Computed values

TM run on NiCuNb (Pma2, No. 28), 2/2 superlattice (remark: doubtful: it includes the strain energy of another functional's geometry) finished: ΔH_f = -0.04 eV atom⁻¹
vdW-DF3-opt1 run on NiAgIn4 (P4/nbm), 1 + 1 superlattice finished: atomic volume = 20.1 Å^3/atom